Hf5IrIn4 in P4/mmm by SCAN → density of states within about 0.2 eV of the Fermi energy 0.633 states/eV per atom
K2AuCuSe2 in C2/m, +0.75% biaxial strain in the (010) plane by PBEsol → volume 31.0 Å³/atom
Mn2CoInN in P4/mmm, +2% biaxial strain in the (001) plane by PET-OMat-S (machine-learned potential) → volume 12.1 Å³/atom
FeCoPt4Ni4 in P4mm by HSE12s → net magnetic moment μ 1.19 Bohr magnetons per atom
Ge8Bi2AsP3 in Pm, on the lattice of Sn8Bi2AsP3 by HSEsol+SOC → computed bandgap energy 0.00 eV
Ti3IrCo2 in P-3m1, +1% uniaxial strain along [1-100] by MACE-MPA-0 (machine-learned potential) → volume 14.0 Å³/atom
Mg2CdSe3 in C2/m by LDA (remark: doubtful: it includes the strain energy of another functional's geometry) → E_form -1.04 eV per atom
Al6N5As in R3 by optB88-vdW → CBM effective mass 0.26 m_e
V15Fe in Cmmm, at 8 GPa by r2SCAN → density of states within about 0.4 eV of the Fermi energy 1.333 states/eV per atom
C30H12O4 in P-1, at 8 GPa by rVV10 → maximum first-shell bond length around carbon 1.444 angstrom, relative change in volume ΔV/V0 -19.33 %
L12 Fe3Ga by r2SCAN → net magnetic moment μ 1.81 Bohr magnetons per atom
Li2PtH6 in Fm-3m, +2% uniaxial strain along [110], other dimensions held by vdW-DF-C09 → strain energy per atom 0.645 meV per atom, applied uniaxial stress (σ > 0 for tension) 1.313 GPa
ordered ZrW0.5Mo0.5 in P4mm by MACE-MPA-0 (machine-learned potential) → E_form 0.03 eV per atom
Pt5Ge in C2/m by WC (remark: doubtful: it includes the strain energy of another functional's geometry) → E_form -0.18 eV per atom
L12 LaPd3 in Pm-3m by PBEsol → density of states within about 0.4 eV of the Fermi energy 0.316 states/eV per atom
L10 FeAu by r2SCAN → net magnetic moment μ 1.54 Bohr magnetons per atom